Computed values

## gas-phase dissociative electron attachment e⁻ + InEt2Cl → InEtCl⁻ + C2H5
CCSD(T)//ωB97X-D3(BJ) results
remark: not checked against measurements
thermochemical threshold at 0 K: 0.34 eV

## gas-phase dissociative ionization e⁻ + TeH(vinyl) → Te(vinyl)⁺ + H + 2 e⁻
r2SCAN-D4//ωB97X-D3(BJ) results
remark: not checked against measurements
thermochemical threshold at 0 K: 10.77 eV

## the gas-phase dissociative ionization e⁻ + MoCp(CO)2(NO) → Mo(CO)2(NO) + Cp⁺ + 2 e⁻
PBE0-D3(BJ)//ωB97X-D3(BJ) results
remark: not checked against measurements; the double hybrid and the other functionals disagree
thermochemical threshold at 0 K: 13.18 eV

## the gas-phase ion-pair formation e⁻ + Fe(CO)2 → Fe(CO)⁻ + CO⁺ + e⁻
B2GP-PLYP-D3(BJ)//ωB97X-D3(BJ) results
remark: not checked against measurements; spin-contaminated
thermochemical threshold at 0 K: 15.21 eV

## the gas-phase ion-pair formation e⁻ + SiCl3(OPh) → SiCl2(OPh)⁺ + Cl⁻ + e⁻
ωB97M-V//ωB97X-D3(BJ) results
remark: not checked against measurements
thermochemical threshold at 0 K: 8.44 eV

## the gas-phase dissociative electron attachment e⁻ + MoO2(OiPr) → MoO(OiPr) + O⁻
PBE0-D3(BJ)//ωB97X-D3(BJ) results
remark: not checked against measurements
thermochemical threshold at 0 K: 4.79 eV

## dissociative (e,2e) reaction of gas-phase AlH(NH<sub>3</sub>) leading to neutral Al(NH<sub>3</sub>) and the H⁺ ion
B2GP-PLYP-D3(BJ)//ωB97X-D3(BJ) results
remark: not checked against measurements; a structure keeps a stray imaginary mode
thermochemical threshold at 0 K: 16.56 eV

## gas-phase ion-pair formation e⁻ + GaEt2Cl → GaEt2⁺ + Cl⁻ + e⁻
B2GP-PLYP-D3(BJ)//ωB97X-D3(BJ) results
remark: not checked against measurements
thermochemical threshold at 0 K: 6.92 eV

## the gas-phase ion-pair formation e⁻ + RhF3 → RhF2⁺ + F⁻ + e⁻
r2SCAN-D4//ωB97X-D3(BJ) results
remark: not checked against measurements
thermochemical threshold at 0 K: 10.30 eV

## the gas-phase ion-pair formation e⁻ + HfHCl2 → HfCl2⁺ + H⁻ + e⁻
ωB97M-V//ωB97X-D3(BJ) results
remark: not checked against measurements
thermochemical threshold at 0 K: 9.82 eV

## B⁺ + H + 2e⁻ channel of gas-phase BH electron ionization
ωB97M-V//ωB97X-D3(BJ) results
remark: not checked against measurements
thermochemical threshold at 0 K: 11.79 eV

## reaction SeOCl(g) + e⁻ → SeO⁺(g) + Cl⁻(g) + e⁻
B2GP-PLYP-D3(BJ)//ωB97X-D3(BJ) results
remark: not checked against measurements
thermochemical threshold at 0 K: 8.52 eV

## the gas-phase dissociative ionization e⁻ + SiMe2F2 → SiMe2F⁺ + F + 2 e⁻
B2GP-PLYP-D3(BJ)//ωB97X-D3(BJ) results
remark: not checked against measurements
thermochemical threshold at 0 K: 13.67 eV

## gas-phase dissociative electron attachment e⁻ + MoCl2(NCMe) → MoCl2⁻ + MeCN, NCMe: acetonitrile
ωB97M-V//ωB97X-D3(BJ) results
remark: not checked against measurements
thermochemical threshold at 0 K: -0.78 eV

## gas-phase dissociative electron attachment e⁻ + Ir(Me-amd) → Ir + Me-amd⁻, Me-amd: N,N'-dimethylacetamidinato
PBE0-D3(BJ)//ωB97X-D3(BJ) results
remark: not checked against measurements; includes a large, rough spin-orbit shift
thermochemical threshold at 0 K: 1.35 eV

## gas-phase dissociative electron attachment e⁻ + BH2(iPr) → BH2⁻ + iPr
CCSD(T)//ωB97X-D3(BJ) results
remark: not checked against measurements; a ground state's spin is unsure
thermochemical threshold at 0 K: 3.92 eV

## CoBr + O⁻ channel of DEA to gaseous CoOBr
ωB97M-V//ωB97X-D3(BJ) results
remark: not checked against measurements; unsure, as CCSD(T) disagrees
thermochemical threshold at 0 K: 2.32 eV

## the gas-phase dissociative electron attachment e⁻ + TaCl5 → TaCl4 + Cl⁻
PBE0-D3(BJ)//ωB97X-D3(BJ) results
remark: not checked against measurements
thermochemical threshold at 0 K: 0.12 eV

## gas-phase ion-pair formation e⁻ + GeMe(NH2)2 → Ge(NH2)2⁺ + CH3⁻ + e⁻
r2SCAN-D4//ωB97X-D3(BJ) results
remark: not checked against measurements
thermochemical threshold at 0 K: 9.64 eV

## the gas-phase dissociative ionization e⁻ + TaCl3(NH2) → TaCl3 + NH2⁺ + 2 e⁻
r2SCAN-D4//ωB97X-D3(BJ) results
remark: not checked against measurements; a ground state's spin is unsure
thermochemical threshold at 0 K: 15.06 eV

## gas-phase dissociative ionization e⁻ + SnMe3(CH2tBu) → SnMe2(CH2tBu) + CH3⁺ + 2 e⁻
r2SCAN-D4//ωB97X-D3(BJ) results
remark: not checked against measurements
thermochemical threshold at 0 K: 12.81 eV

## gas-phase dissociative ionization e⁻ + GaMe(iBu) → Ga(iBu) + CH3⁺ + 2 e⁻
ωB97M-V//ωB97X-D3(BJ) results
remark: not checked against measurements
thermochemical threshold at 0 K: 11.19 eV

## ion-pair process e⁻ + Ir(CO)<sub>2</sub> → [Ir(CO)]⁻ + [CO]⁺ + e⁻ (gas phase)
r2SCAN-D4//ωB97X-D3(BJ) results
remark: not checked against measurements; includes a large, rough spin-orbit shift
thermochemical threshold at 0 K: 14.82 eV

## dissociative (e,2e) reaction of gas-phase WCl<sub>3</sub>Br leading to neutral WCl<sub>2</sub>Br and the Cl⁺ ion
ωB97M-V//ωB97X-D3(BJ) results
remark: not checked against measurements
thermochemical threshold at 0 K: 16.80 eV

## the gas-phase dissociative ionization e⁻ + ReO(NH2) → ReO + NH2⁺ + 2 e⁻
ωB97M-V//ωB97X-D3(BJ) results
remark: not checked against measurements; a ground state's spin is unsure; lacks the spin-orbit correction
thermochemical threshold at 0 K: 15.32 eV

## gas-phase ion-pair formation e⁻ + VO(OMe)2 → VO(OMe)⁻ + OCH3⁺ (rearranged) + e⁻
ωB97M-V//ωB97X-D3(BJ) results
remark: not checked against measurements; unsure, as CCSD(T) disagrees
thermochemical threshold at 0 K: 10.05 eV

## dissociative (e,2e) reaction of gas-phase NiCl<sub>2</sub>(C<sub>2</sub>H<sub>4</sub>) leading to neutral NiCl(C<sub>2</sub>H<sub>4</sub>) and the Cl⁺ ion
CCSD(T)//ωB97X-D3(BJ) results
remark: not checked against measurements
thermochemical threshold at 0 K: 15.41 eV

## dissociative electron attachment to gas-phase MgBr(NH<sub>2</sub>) forming NH<sub>2</sub>⁻ and MgBr
ωB97M-V//ωB97X-D3(BJ) results
remark: not checked against measurements
thermochemical threshold at 0 K: 2.92 eV

## TaOF<sub>2</sub> + F⁻ channel of DEA to gaseous TaOF<sub>3</sub>
CCSD(T)//ωB97X-D3(BJ) results
remark: not checked against measurements
thermochemical threshold at 0 K: 3.18 eV

## the gas-phase dissociative electron attachment e⁻ + Ga(GeH3)Cl2 → GaCl2 + GeH3⁻
PBE0-D3(BJ)//ωB97X-D3(BJ) results
remark: not checked against measurements
thermochemical threshold at 0 K: 1.21 eV

## WBr⁻ formation by electron attachment to gas-phase WOBr with loss of a neutral oxygen atom
B2GP-PLYP-D3(BJ)//ωB97X-D3(BJ) results
remark: not checked against measurements; a ground state's spin is unsure
thermochemical threshold at 0 K: 6.16 eV

## gas-phase dissociative electron attachment e⁻ + CuCl(thf) → Cu(thf) + Cl⁻, thf: tetrahydrofuran
B2GP-PLYP-D3(BJ)//ωB97X-D3(BJ) results
remark: not checked against measurements
thermochemical threshold at 0 K: 1.37 eV